Simulation summary

tetragonal Ba2CeCrS6 [P4/mmm, no. 123]
functional: PBEsol
remark: doubtful
N(E) within ~0.2 eV of EF: 0.691 states/eV per atom

SnSi3O8 [P2/m], P2/m order
functional: LDA
computed band gap Eg: 3.08 eV

B20 MnSi, uniaxially strained by -1.6% along [111]
functional: MACE-MPA-0 (machine-learned potential)
energy difference ΔE with respect to the unstrained lattice: 2.733 meV/atom
uniaxial stress (tension positive): -4.648 GPa

NiAgCu2 [R-3m]
functional: rSCAN
remark: doubtful: it includes the strain energy of another functional's geometry
formation energy per atom: 0.15 eV per atom

Sn2GeSiO8 [Pmmm]
functional: rigid-ion Morse (force field)
cell volume per atom: 10.4 Å^3/atom

BiTeCl, free-standing 2D crystal, uniaxial strain εxx = -1.6%, x ∥ shortest lattice vector
functional: HSE06+D3(BJ)
remark: doubtful
electron affinity χ: 3.76 eV

hexagonal Zn5Ga [P-6m2, no. 187], uniaxially strained by -1.5% along [1-100]
functional: WC
cell volume per atom: 14.3 Å^3/atom

wurtzite CdS [P63mc, no. 186], -2.4% axial strain along [11-20] at fixed cross-section
functional: PBEsol
energy difference ΔE with respect to the unstrained lattice: 4.494 meV/atom
uniaxial stress (tension positive): -2.119 GPa

trigonal In2PAs [P3m1, no. 156]
functional: r2SCAN
cell volume per atom: 27.0 Å^3/atom

monoclinic Ni4AgCuSn2 [Pm, no. 6], shear strain of +1.5% between the [001] and [010] directions
functional: PBEsol
mean nearest-neighbor separation: 2.568 angstrom
minimum distance from Sn to its nearest neighbors: 2.574 angstrom
maximum first-shell bond length around tin: 2.794 angstrom

orthorhombic MgZnO2 [Pmm2, no. 25], P-4m2-type ordering
functional: SevenNet-l3i5 (machine-learned potential)
configurational energy (Pm ordering taken as zero): -1.011 meV/atom

γ-MoC [P-6m2, no. 187]
functional: PBEsol
electronic density of states at the Fermi level N(EF): 0.203 states/eV per atom
average vF: 5.824 10⁵ m/s

trigonal InAl3N4 [P3m1, no. 156], at 2 GPa
functional: PBE
CBM effective mass: 0.27 m₀

monoclinic TiZrO4 [P21, no. 4]
functional: PBE
cell volume per atom: 11.0 Å^3/atom

orthorhombic Hf2ZrTiN4 [Cmmm, no. 65], shear strain of +5.4% between the [001] and [010] directions
functional: PW91
N(E) within ~0.2 eV of EF: 0.361 states/eV per atom

cubic AlGa3Sb4 [P-43m, no. 215], uniaxially strained by -1.2% along [111]
functional: PET-MAD-S 1.6+D3(BJ) (machine-learned potential)
cell volume per atom: 28.4 Å^3/atom